Computed values

BaLaRu2O6 (P4/mmm) was studied in DFT (PBEsol), where its magnetic moment equals 0.2 μB/atom.
Fe3Pd (No. 59) was studied in HSEsol, where its magnetic moment equals 2.4 μB/atom.
Within DFT (PBEsol), TaRhCoPt (Pmmm) (-0.5% uniaxial strain along [001]) is found to have a magnetic moment of 0.2 μB/atom.
FeRuAu2O8 (No. 82) was studied in r2SCAN meta-GGA, where its magnetic moment equals 0.1 μB/atom.
ZrCrNi4Te6 (No. 6) was studied in rev-vdW-DF2, where its magnetic moment equals 0.1 μB/atom.
NiVO4 (P2/c) was studied in BLYP, where its magnetic moment equals 0.2 μB/atom.
Within HSE06+D3(BJ), Mo3VS8 (No. 187) (+1.5% biaxial strain in the (0001) plane) is found to have a magnetic moment of 0.1 μB/atom.
Within DFT (PBEsol), triiron boride (Fe3B) (No. 62) (+1.5% uniaxial strain along [001], other dimensions held) is found to have a magnetic moment of 1.3 μB/atom.
CrRh2Pb (I4/mmm) (+2% biaxial strain in the (001) plane) was studied in LDA (VWN), where its magnetic moment equals 0.0 μB/atom.
Cd4MnSe4Te (I-4) was studied in PBEsol+U, where its magnetic moment equals 0.5 μB/atom.
Within HISS, CaCo2As2 (I4/mmm) is found to have a magnetic moment of 0.4 μB/atom.
Within PBEsol+U, europium hydride chloride (EuHCl) (No. 129) (+1% uniaxial strain along [110]) is found to have a magnetic moment of 2.3 μB/atom.
La3NdTe4Cl4 (P-1) was studied in DFT (PBEsol), where its magnetic moment equals 0.2 μB/atom.
Within optB88-vdW, PuRhGa (No. 189) (remark: not the ground state) is found to have a magnetic moment of 1.7 μB/atom.
Within r2SCAN meta-GGA, Nb2FeNi9 (No. 123) (on the lattice of Zr2FeNi9) is found to have a magnetic moment of 0.4 μB/atom.
B2 CuTi (Pm-3m) was studied in LDA (VWN), where its magnetic moment equals 0.4 μB/atom.
Within r2SCAN meta-GGA, RuPt2AgCu4 (No. 166) (+1% biaxial strain in the (11-20) plane) is found to have a magnetic moment of 0.3 μB/atom.
Within HSE06 hybrid DFT, Y4Rh2Co2BC (No. 139) (-1.5% uniaxial strain along [001], other dimensions held) is found to have a magnetic moment of 0.3 μB/atom.
Within r2SCAN meta-GGA, CaMn2Sb2 (No. 164) (+2% biaxial strain in the (0001) plane) (remark: not the ground state) is found to have a magnetic moment of 1.8 μB/atom.
YCr2AlO6 (No. 146) (R3 order with 50% unlike pairs) was studied in DFT (PBEsol) (remark: not the ground state), where its magnetic moment equals 0.6 μB/atom.
Within HSE06+D3(BJ), C32H22CuN8O4S4 (P1) (at 4 GPa) (remark: doubtful: the cell isn't fully relaxed) is found to have a magnetic moment of 0.0 μB/atom.
Within r2SCAN meta-GGA, Gd2BiO2 (No. 139) (+1.5% shear strain between [001] and [100]) is found to have a magnetic moment of 2.8 μB/atom.
Within r2SCAN meta-GGA, Pt2Cu2Mn (R-3m) (on the lattice of Pt2Cu2Al) is found to have a magnetic moment of 0.8 μB/atom.
PrBiSe3 (No. 63) (on the lattice of PrLuSe3) was studied in DFT (PBEsol), where its magnetic moment equals 0.4 μB/atom.
Y6IrO12 (R-3) was studied in optPBE-vdW, where its magnetic moment equals 0.2 μB/atom.
Within SOGGA11, VGeO4 (No. 109) is found to have a magnetic moment of 0.2 μB/atom.
MnFe3PtNi3 (No. 115) was studied in r2SCAN meta-GGA, where its magnetic moment equals 0.0 μB/atom.
Within r2SCAN meta-GGA, CaWMnP2 (I-4m2) (-2% uniaxial strain along [100]) is found to have a magnetic moment of 0.6 μB/atom.
Within HSE06 hybrid DFT, RuAgF6 (No. 148) (-1.2% uniaxial strain along [0001]) is found to have a magnetic moment of 0.4 μB/atom.
SrCo2O3 (Cmmm) was studied in BEEF-vdW (remark: doubtful), where its magnetic moment equals 0.5 μB/atom.
Within HSE06 hybrid DFT, SmHO2 (No. 11) is found to have a magnetic moment of 1.2 μB/atom.
SrMnSb2 (P4/nmm) (+1.5% biaxial strain in the (001) plane, other dimensions held) was studied in DFT-LDA, where its magnetic moment equals 0.0 μB/atom.